Simulation summary

We ran HSE06 on r2SCAN geometries on an O atom (bonded to 1 In, 1 Ga and 2 Zn; 2.82 Å from the defect) at an O vacancy (charge 0; the missing O was bonded to 1 In, 1 Ga and 1 Zn; nearest metals Zn at 1.5 Å, Ga at 1.7 Å, In at 2.7 Å, Zn at 3.2 Å and Zn at 3.4 Å) in In-Ga-Zn oxide (amorphous, 5:1:6 metal atomic ratio) (remark: such values missed their lab check; a learned potential made the glass; it may ionize in a larger cell) and found that its quadrupole coupling C_Q of ¹⁷O is 2.56 MHz.
We ran HSE06 on r2SCAN geometries on an O atom (bonded to 1 In and 2 Zn; to 1 In and 3 Zn without the defect; 2.95 Å from the defect) at an O vacancy (charge 0; the missing O was bonded to 2 In and 1 Ga; nearest metals In at 2.0 Å, In at 2.4 Å, Ga at 2.6 Å, Zn at 3.1 Å and In at 3.8 Å) in In-Ga-Zn oxide (amorphous, 1:1:2 metal atomic ratio) (remark: such values missed their lab check; a learned potential made the glass) and found that its quadrupole coupling C_Q of ¹⁷O is 4.28 MHz.
When an O atom (bonded to 1 In, 1 Ga and 2 Zn; 2.92 Å from the defect) at an O vacancy (charge +2; the missing O was bonded to 1 In and 2 Zn; nearest metals In at 2.3 Å, Zn at 2.5 Å, Zn at 2.8 Å, Ga at 3.2 Å and Ga at 3.4 Å) in underdense amorphous InGaZnO₄ of density 4.75 g/cm³ is calculated with HSE06 on r2SCAN geometries (remark: such values missed their lab check; a learned potential made the glass), the quadrupole coupling C_Q of ¹⁷O is 1.21 MHz.
We ran r2SCAN on an O atom (bonded to 2 Ga and 1 Zn; 3.22 Å from the defect) at an O vacancy holding one H (charge +1; as H on metal; the missing O was bonded to 1 In, 1 Ga and 1 Zn; nearest metals Ga at 1.6 Å, Zn at 2.0 Å, In at 2.4 Å, Zn at 3.5 Å and Zn at 3.7 Å) in In-Ga-Zn oxide (amorphous, 2:1:2 metal atomic ratio) (remark: such values missed their lab check; a learned potential made the glass) and found that its quadrupole coupling C_Q of ¹⁷O is -4.13 MHz and its field-gradient asymmetry η is 0.88.
When an O atom (bonded to 2 In and 2 Ga at 1.89 to 2.37 Å) in In-Ga-Zn oxide (amorphous, 3:2:1 metal atomic ratio) (quenched structure 1, no defects) is calculated with LAK on r2SCAN geometries (remark: such values missed their lab check; a learned potential made the glass), the quadrupole coupling C_Q of ¹⁷O is 2.91 MHz.
We ran HSE06 on r2SCAN geometries on an O atom (bonded to 1 In and 2 Ga; 2.57 Å from the defect) at interstitial H (charge +1; as a hydroxyl; nearest metals Ga at 2.4 Å, In at 2.6 Å, Ga at 2.9 Å, In at 3.0 Å and In at 3.2 Å) in amorphous In-Ga oxide (In:Ga = 1:1) (remark: such values missed their lab check; a learned potential made the glass) and found that its quadrupole coupling C_Q of ¹⁷O is 5.87 MHz.
We ran HSE06 on r2SCAN geometries on an O atom (bonded to 4 In; 2.71 Å from the defect) at an O vacancy (charge +2; the missing O was bonded to 4 In; nearest metals In at 1.9 Å, In at 2.3 Å, In at 2.6 Å, In at 2.8 Å and In at 3.0 Å) in amorphous form of In₂O₃ (remark: such values missed their lab check; a learned potential made the glass) and found that its quadrupole coupling C_Q of ¹⁷O is 3.44 MHz.
We ran HSE06 on r2SCAN geometries on an O atom (bonded to 3 In and 1 Ga; 3.26 Å from the defect) at interstitial H (charge +1; as a hydroxyl; nearest metals In at 2.6 Å, In at 2.6 Å, Ga at 2.8 Å, In at 2.8 Å and In at 3.2 Å) in amorphous In-Ga oxide (In:Ga = 3:1) (remark: such values missed their lab check; a learned potential made the glass; includes a lasting rearrangement of the glass) and found that its quadrupole coupling C_Q of ¹⁷O is -2.27 MHz.
When an O atom (of a hydroxyl; neighbours Ga at 2.08 Å (which has 5 O), In at 2.23 Å (6 O), In at 2.33 Å (5 O); H at 0.973 Å; 0.97 Å from the defect) at interstitial H (charge +1; as a hydroxyl; nearest metals Ga at 2.5 Å, In at 2.7 Å, Ga at 2.8 Å, Zn at 2.8 Å and In at 2.9 Å) in In-Ga-Zn oxide (amorphous, 2:2:1 metal atomic ratio) is calculated with r2SCAN (remark: such values missed their lab check; a learned potential made the glass), the quadrupole coupling C_Q of ¹⁷O is -6.57 MHz and the field-gradient asymmetry η is 0.16.
We ran r2SCAN on an O atom (bonded to 3 In and 1 Zn; 2.60 Å from the defect) at interstitial H (charge -1; as H on metal; nearest metals In at 1.8 Å, In at 2.0 Å, Ga at 2.1 Å, In at 2.6 Å and In at 3.5 Å) in In-Ga-Zn oxide (amorphous, 4:2:3 metal atomic ratio) (remark: such values missed their lab check; a learned potential made the glass; usually not the lowest form at this charge) and found that its quadrupole coupling C_Q of ¹⁷O is 2.64 MHz and its field-gradient asymmetry η is 0.57.
We ran r2SCAN on an O atom (bonded to 3 In and 1 Zn at 2.06 to 2.27 Å) in In-Ga-Zn oxide (amorphous, 5:1:3 metal atomic ratio) (quenched structure 3, no defects) (remark: such values missed their lab check; a learned potential made the glass) and found that its quadrupole coupling C_Q of ¹⁷O is 2.50 MHz and its field-gradient asymmetry η is 0.84.
When an O atom (bonded to 4 In; 3.26 Å from the defect) at an O vacancy (charge 0; the missing O was bonded to 4 In; nearest metals In at 1.9 Å, In at 2.1 Å, In at 2.3 Å, In at 2.3 Å and In at 3.4 Å) in amorphous In-Ga-Zn oxide (In:Ga:Zn = 10:1:1) is calculated with HSE06 on r2SCAN geometries (remark: such values missed their lab check; a learned potential made the glass), the quadrupole coupling C_Q of ¹⁷O is 1.58 MHz.
We ran HSE06 on r2SCAN geometries on an O atom (bonded to 1 In and 2 Ga; 3.15 Å from the defect) at an O vacancy holding two H (charge +2; as one H on metal and a hydroxyl; the missing O was bonded to 2 In and 1 Ga; nearest metals Ga at 1.9 Å, In at 2.1 Å, In at 2.2 Å, Ga at 3.2 Å and Ga at 3.2 Å) in In-Ga-Zn oxide (amorphous, 1:3:2 metal atomic ratio) (remark: such values missed their lab check; a learned potential made the glass) and found that its quadrupole coupling C_Q of ¹⁷O is 5.77 MHz.
When an O atom (of a hydroxyl; neighbours Zn at 1.98 Å (which has 4 O), Zn at 2.05 Å (4 O), Zn at 2.21 Å (4 O); H at 0.969 Å; 0.97 Å from the defect) at interstitial H (charge +1; as a hydroxyl; nearest metals Zn at 2.4 Å, Zn at 2.4 Å, Zn at 2.5 Å, Zn at 2.9 Å and Zn at 2.9 Å) in a-InZnO (In:Zn = 1:3) is calculated with LAK on r2SCAN geometries (remark: such values missed their lab check; a learned potential made the glass), the quadrupole coupling C_Q of ¹⁷O is -6.42 MHz and the field-gradient asymmetry η is 0.61.
When an O atom (bonded to 1 In, 1 Ga and 1 Zn; 3.36 Å from the defect) at an O vacancy (charge 0; the missing O was bonded to 1 Ga and 2 Zn; nearest metals Ga at 1.6 Å, Zn at 1.6 Å, Zn at 2.8 Å, Zn at 3.0 Å and Zn at 3.3 Å) in In-Ga-Zn oxide (amorphous, 2:1:1 metal atomic ratio) is calculated with LAK on r2SCAN geometries (remark: such values missed their lab check; a learned potential made the glass), the quadrupole coupling C_Q of ¹⁷O is -3.24 MHz.
We ran HSE06 on r2SCAN geometries on an O atom (bonded to 3 In and 1 Zn at 2.08 to 2.27 Å) in In-Ga-Zn oxide (amorphous, 1:1:4 metal atomic ratio) (quenched structure 3, no defects) (remark: such values missed their lab check; a learned potential made the glass; the sign means little, as η is near 1) and found that its quadrupole coupling C_Q of ¹⁷O is 2.26 MHz.
When an O atom (bonded to 1 In and 2 Ga; 3.26 Å from the defect) at an O vacancy holding one H (charge +1; as H on metal; the missing O was bonded to 4 In; nearest metals In at 2.1 Å, In at 2.2 Å, In at 2.3 Å, Ga at 3.3 Å and In at 3.6 Å) in a-InGaO (In:Ga = 1:2) is calculated with r2SCAN (remark: such values missed their lab check; a learned potential made the glass), the quadrupole coupling C_Q of ¹⁷O is 5.13 MHz and the field-gradient asymmetry η is 0.73.